NbMoN2 (P3m1, no. 156), neutral nitrogen vacancy defect (v_N) (site 1 of 4), 32 atoms/cell
functional: r2SCAN meta-GGA
density of states within about 0.4 eV of the Fermi level: 0.343 states/eV per atom

AuInSe2 (R3m, no. 160), neutral gold vacancy defect (v_Au), 28 atoms/cell
functional: DFT (PBEsol)
remark: doubtful: the average over energy may be far from the value at the Fermi level itself, and can even change the other way
density of states within about 0.4 eV of the Fermi level: 0.214 states/eV per atom

Hf2Au (I4/mmm), neutral Au vacancy, under -0.75% of biaxial strain in the (001) plane, 27-atom cell
functional: DFT (PBEsol)
density of states within about 0.4 eV of the Fermi level: 0.541 states/eV per atom

ordered In0.5Ga0.5As0.5Sb0.5 (R3m, no. 160), tin-on-indium substitution (Sn_In), substituted fraction x = 1/7
functional: DFT (PBE)
remark: doubtful
density of states within about 0.4 eV of the Fermi level: 0.142 states/eV per atom